[r2SCAN+rVV10] a single F adatom on Ru(0001): shortest distance to an Ru atom at the transition state of the lowest-barrier hop = 2.15 angstrom, perpendicular height at the transition state for the most favourable hop, referenced to the clean surface's highest atom = 1.70 angstrom, q_Bader at the saddle point of the easiest hop = -0.66 e, size of the adatom's Hirshfeld spin moment at the activated state of the easiest hop = 0.00 μ_B